First-principles data

Within r2SCAN with HSE06 band edges, a Zn-site vacancy in ordered Mg0.2Zn0.8Se (P3m1) (Wyck. 1b, frac. coords. 1/3 2/3 0.7) is found to have a photoluminescence linewidth at 300 K for recombination of a conduction-band electron with the defect in charge state -1 of 0.33 eV. Within r2SCAN, a (001) slab of B2C5Pr5 (P4/ncc) (top layer Pr4C, then 4 C) is found to have a mean of the two principal surface stresses (tension positive) of 3.0 N/m. A (10-11) slab of CaCu5 (P6/mmm) (top layer a half-occupied layer of Cu, then CaCu2) was studied in r2SCAN, where its work function Φ equals 3.5 eV. Within r2SCAN+rVV10, a (0001) slab of H6Na2O6Sn (R-3) (top layer 3 H, then 3 O, from the bulk band edges) is found to have an ionization energy of 5.7 eV. Within r2SCAN, a dilute Se solute in Co2Al9 (P21/c) (remark: it replaces Al) is found to have a heat of solution ΔH_sol at the solubility limit of 2.17 eV and a solute relaxation volume of 2.6 Å³ per solute atom. Within r2SCAN+U, a (010) slab of CrO8P2Sn (P2_1/m) (top layer 2 O, then CrSnP2O4, from the bulk band edges) is found to have an ionization energy of 5.8 eV. A defect pair of a Sn dopant on an In site and a Se dopant on a P site in zinc-blende InP (F-43m) was studied in r2SCAN, where its E_bind for Se_P^{1+} + Sn_In^{1+} ⇌ (Se_P-Sn_In)^{2+} (energy cost of separating the pair) equals -0.51 eV. A vacancy of Ge next to interstitial F in zinc-blende SiGe (F-43m) (an ordered alloy) was studied in HSE06 (remark: v_Ge–F_i can rearrange into a lower defect; v_Ge(-3) can rearrange into a lower defect; F_i can rearrange into a lower defect), where its E_bind for Fermi level at the conduction band minimum (energy cost of separating the pair) equals 2.02 eV. A F dopant on a Te site in Cd4S2SeTe (I-42m) (at the allowed chemical potentials that minimize its formation energy) was studied in r2SCAN+rVV10 with HSE06 band edges, where its formation energy with the Fermi level at midgap equals 0.67 eV. A (001) slab of monoclinic Ba2BiO6Ta (top layer a half-occupied layer of Bi, then O, from the bulk band edges) was studied in r2SCAN, where its E_vac − E_CBM equals 0.5 eV. Within HSE06, the (100) surface of Cd2Sn2As3P (C2) (ending in half a plane of As over CdSn, from the bulk band edges) is found to have an E_vac − E_CBM of 4.7 eV. Within r2SCAN, a (100) slab of Ag8In (I4/mmm) (top layer a half-occupied layer of Ag2In, then 3 Ag) is found to have a work function Φ of 4.3 eV. A F dopant on a S site in AgGaMg2S4 (I-42m) (at the allowed chemical potentials that minimize its formation energy) was studied in r2SCAN with HSE06 band edges, where its defect formation energy of the +1 charge state for E_F at the valence band edge equals 0.07 eV, its defect formation energy of the 0 charge state for E_F at the valence band edge equals 2.28 eV and its defect formation energy of the -1 charge state for E_F at the valence band edge equals 4.27 eV. A (001) slab of C11b CuZr2 (top layer a half-occupied layer of Cu, then Zr) was studied in r2SCAN, where its mean of the two principal surface stresses (tension positive) equals 1.1 N/m. Bi2CoMnO6 (C2/c) was studied in r2SCAN+U, where its net magnetization equals 0.6 μB/atom. A chemically disordered alloy of ZnxFe1−xV2O4 (x = 0.5) (I4_1/a) was studied in r2SCAN+U, where its average zinc–oxygen nearest-neighbour (NN) separation equals 1.97 Å and its average iron–oxygen nearest-neighbour (NN) separation equals 2.00 Å. Within HSE06, an O self-interstitial in BiLuO3 (C2/c) is found to have an E(2+/0) - E_VBM of 0.85 eV, an E_CBM - E(2+/0) of 3.25 eV, an E(0/2−) - E_VBM of 1.92 eV and an E_CBM - E(0/2−) of 2.18 eV. Within r2SCAN, a defect pair of an In-site vacancy and a Sn dopant on an In site in bixbyite In2O3 (Ia-3) is found to have an E_bind for Sn_In^{1+} + V_In^{3-} ⇌ (Sn_In-V_In)^{2-} (energy cost of separating the pair) of 1.23 eV. Within r2SCAN+rVV10, a (10-11) slab of ordered HgTe0.8S0.2 (R3m) (top layer a half-occupied layer of Hg, then Te, Hg and Te) is found to have a work function Φ of 4.9 eV. A (0001) slab of Bi2S2Se (R-3m) (top layer S, then Bi, from the bulk band edges) was studied in HSE06, where its ionization energy equals 6.6 eV. Within r2SCAN, a (100) slab of Ba4Co3O12Y (C2/m) (top layer O, then Ba) is found to have a mean of the two principal surface stresses (tension positive) of 0.8 N/m. A (0001) slab of Ba2La3Si7 (P-62m) (top layer La3Si3, then Ba2Si4) was studied in r2SCAN, where its work function Φ equals 3.0 eV. A neutral Si-site vacancy in LaRuSi (P4/nmm) (Si-rich conditions) was studied in r2SCAN, where its formation energy without structural relaxation equals 4.35 eV and its total magnetic moment change ΔM equals 0.0 μB. A defect pair of an O dopant on a N site and a Mg dopant on a B site in BN (F-43m) was studied in HSE06, where its E_bind for Mg_B^{1-} + O_N^{1+} ⇌ (Mg_B-O_N)^{0} (energy cost of separating the pair) equals 1.94 eV.